First-principles data

- gas-phase proton-transfer reaction TaH(CH₃)₃Cl + H₂ → TaH₂(CH₃)₃ + HCl: collision-limit rate theory on PW6B95-D3(BJ)//ωB97X-D3(BJ) (remark: the same calculation in ωB97M-V missed its lab check on rates; no saddle was found, and the real rate may be far lower) upper limit to log₁₀ k at 100 °C (high-pressure limit, k in cm³ molecule⁻¹ s⁻¹) -31.1, upper limit to log₁₀ k at 200 °C (high-pressure limit, k in cm³ molecule⁻¹ s⁻¹) -26.1, upper limit to log₁₀ k at 300 °C (high-pressure limit, k in cm³ molecule⁻¹ s⁻¹) -22.8, upper limit to log₁₀ k at 400 °C (high-pressure limit, k in cm³ molecule⁻¹ s⁻¹) -20.5
- gas-phase ligand exchange Sn(N(CH3)2)4 + AlCl3 → Sn(N(CH3)2)3Cl + Al(N(CH3)2)Cl2: collision theory for hard spheres 5 Å across (remark: not checked against measurements; no saddle was found, and the real rate may be far lower; the pair may be trapped as a complex) upper limit to log₁₀ k at 100 °C (high-pressure limit, k in cm³ molecule⁻¹ s⁻¹) -9.6, upper limit to log₁₀ k at 200 °C (high-pressure limit, k in cm³ molecule⁻¹ s⁻¹) -9.6, upper limit to log₁₀ k at 300 °C (high-pressure limit, k in cm³ molecule⁻¹ s⁻¹) -9.5, upper limit to log₁₀ k at 400 °C (high-pressure limit, k in cm³ molecule⁻¹ s⁻¹) -9.5
- gas-phase proton-transfer reaction Hf(NH₂)₂I₂ + NH₃ → Hf(NH₂)₃I + HI: collision-limit rate theory on r2SCAN-D4//ωB97X-D3(BJ) (remark: the same calculation in ωB97M-V missed its lab check on rates; no saddle was found, and the real rate may be far lower; a second search found a slower path, over a saddle) upper limit to log₁₀ k at 100 °C (high-pressure limit, k in cm³ molecule⁻¹ s⁻¹) -20.7, upper limit to log₁₀ k at 200 °C (high-pressure limit, k in cm³ molecule⁻¹ s⁻¹) -18.2, upper limit to log₁₀ k at 300 °C (high-pressure limit, k in cm³ molecule⁻¹ s⁻¹) -16.6, upper limit to log₁₀ k at 400 °C (high-pressure limit, k in cm³ molecule⁻¹ s⁻¹) -15.4
- gas-phase reaction of YCl₃ with (CH₃)₂NNH₂ to form Y(CH₃N(CH₃)NH)Cl₂ by proton transfer and HCl elimination: collision-limit rate theory on r2SCAN-D4//ωB97X-D3(BJ) (remark: the same calculation in ωB97M-V missed its lab check on rates; no saddle was found, and the real rate may be far lower; the pair may be trapped as a complex) upper limit to log₁₀ k at 100 °C (high-pressure limit, k in cm³ molecule⁻¹ s⁻¹) -16.4, upper limit to log₁₀ k at 200 °C (high-pressure limit, k in cm³ molecule⁻¹ s⁻¹) -15.2, upper limit to log₁₀ k at 300 °C (high-pressure limit, k in cm³ molecule⁻¹ s⁻¹) -14.3, upper limit to log₁₀ k at 400 °C (high-pressure limit, k in cm³ molecule⁻¹ s⁻¹) -13.7
- gas-phase protolysis Cu(P(CH3)3)(acac) + N2H4 → Cu(P(CH3)3)(NH2NH) + Hacac, Hacac: acetylacetone (enol), acac: acetylacetonate: collision-limit rate theory on r2SCAN-D4//ωB97X-D3(BJ) (remark: the same calculation in ωB97M-V missed its lab check on rates; no saddle was found, and the real rate may be far lower) upper limit to log₁₀ k at 100 °C (high-pressure limit, k in cm³ molecule⁻¹ s⁻¹) -24.2, upper limit to log₁₀ k at 200 °C (high-pressure limit, k in cm³ molecule⁻¹ s⁻¹) -20.8, upper limit to log₁₀ k at 300 °C (high-pressure limit, k in cm³ molecule⁻¹ s⁻¹) -18.5, upper limit to log₁₀ k at 400 °C (high-pressure limit, k in cm³ molecule⁻¹ s⁻¹) -16.9
- gas-phase proton-transfer reaction HfHF₃ + H₂ → HfH₂F₂ + HF: collision-limit rate theory on CCSD(T)//ωB97X-D3(BJ) (remark: the same calculation in ωB97M-V missed its lab check on rates; no saddle was found, and the real rate may be far lower) upper limit to log₁₀ k at 100 °C (high-pressure limit, k in cm³ molecule⁻¹ s⁻¹) -38.8, upper limit to log₁₀ k at 200 °C (high-pressure limit, k in cm³ molecule⁻¹ s⁻¹) -32.3, upper limit to log₁₀ k at 300 °C (high-pressure limit, k in cm³ molecule⁻¹ s⁻¹) -28.0, upper limit to log₁₀ k at 400 °C (high-pressure limit, k in cm³ molecule⁻¹ s⁻¹) -25.1
- vapor-phase protolysis ZnCl₂ + CH₃CH(CH₃)OH -> Zn(CH₃CH(CH₃)O)Cl + HCl: collision-limit rate theory on r2SCAN-D4//ωB97X-D3(BJ) (remark: the same calculation in ωB97M-V missed its lab check on rates; no saddle was found, and the real rate may be far lower) upper limit to log₁₀ k at 100 °C (high-pressure limit, k in cm³ molecule⁻¹ s⁻¹) -21.1, upper limit to log₁₀ k at 200 °C (high-pressure limit, k in cm³ molecule⁻¹ s⁻¹) -18.7, upper limit to log₁₀ k at 300 °C (high-pressure limit, k in cm³ molecule⁻¹ s⁻¹) -17.2, upper limit to log₁₀ k at 400 °C (high-pressure limit, k in cm³ molecule⁻¹ s⁻¹) -16.1
- the gas-phase protolysis Ta(OH)3F2 + H2O → Ta(OH)4F + HF: collision-limit rate theory on r2SCAN-D4//ωB97X-D3(BJ) (remark: the same calculation in ωB97M-V missed its lab check on rates; no saddle was found, and the real rate may be far lower) upper limit to log₁₀ k at 100 °C (high-pressure limit, k in cm³ molecule⁻¹ s⁻¹) -15.9, upper limit to log₁₀ k at 200 °C (high-pressure limit, k in cm³ molecule⁻¹ s⁻¹) -14.6, upper limit to log₁₀ k at 300 °C (high-pressure limit, k in cm³ molecule⁻¹ s⁻¹) -13.8, upper limit to log₁₀ k at 400 °C (high-pressure limit, k in cm³ molecule⁻¹ s⁻¹) -13.1
- the gas-phase protolysis ScBr3 + PH3 → Sc(PH2)Br2 + HBr: collision-limit rate theory on r2SCAN-D4//ωB97X-D3(BJ) (remark: the same calculation in ωB97M-V missed its lab check on rates; no saddle was found, and the real rate may be far lower) upper limit to log₁₀ k at 100 °C (high-pressure limit, k in cm³ molecule⁻¹ s⁻¹) -30.3, upper limit to log₁₀ k at 200 °C (high-pressure limit, k in cm³ molecule⁻¹ s⁻¹) -25.6, upper limit to log₁₀ k at 300 °C (high-pressure limit, k in cm³ molecule⁻¹ s⁻¹) -22.5, upper limit to log₁₀ k at 400 °C (high-pressure limit, k in cm³ molecule⁻¹ s⁻¹) -20.3
- gas-phase proton-transfer reaction Zr(OH)₂F₂ + H₂O → Zr(OH)₃F + HF: collision-limit rate theory on ωB97M-V//ωB97X-D3(BJ) (remark: this method missed its lab check on rates; no saddle was found, and the real rate may be far lower) upper limit to log₁₀ k at 100 °C (high-pressure limit, k in cm³ molecule⁻¹ s⁻¹) -16.3, upper limit to log₁₀ k at 200 °C (high-pressure limit, k in cm³ molecule⁻¹ s⁻¹) -14.7, upper limit to log₁₀ k at 300 °C (high-pressure limit, k in cm³ molecule⁻¹ s⁻¹) -13.6, upper limit to log₁₀ k at 400 °C (high-pressure limit, k in cm³ molecule⁻¹ s⁻¹) -12.9
- gas-phase oxidative addition Ru(CH3)Cp(CO) + GeH4 → RuH(GeH3)(CH3)Cp(CO): collision theory for hard spheres 5 Å across (remark: not checked against measurements; no saddle was found, and the real rate may be far lower; may be far slower at low pressure) upper limit to log₁₀ k at 100 °C (high-pressure limit, k in cm³ molecule⁻¹ s⁻¹) -9.5, upper limit to log₁₀ k at 200 °C (high-pressure limit, k in cm³ molecule⁻¹ s⁻¹) -9.5, upper limit to log₁₀ k at 300 °C (high-pressure limit, k in cm³ molecule⁻¹ s⁻¹) -9.4, upper limit to log₁₀ k at 400 °C (high-pressure limit, k in cm³ molecule⁻¹ s⁻¹) -9.4
- gas-phase proton-transfer reaction AlH₂F + H₂ → AlH₃ + HF: collision-limit rate theory on CCSD(T)//ωB97X-D3(BJ) (remark: the same calculation in ωB97M-V missed its lab check on rates; no saddle was found, and the real rate may be far lower) upper limit to log₁₀ k at 100 °C (high-pressure limit, k in cm³ molecule⁻¹ s⁻¹) -33.7, upper limit to log₁₀ k at 200 °C (high-pressure limit, k in cm³ molecule⁻¹ s⁻¹) -28.4, upper limit to log₁₀ k at 300 °C (high-pressure limit, k in cm³ molecule⁻¹ s⁻¹) -24.9, upper limit to log₁₀ k at 400 °C (high-pressure limit, k in cm³ molecule⁻¹ s⁻¹) -22.5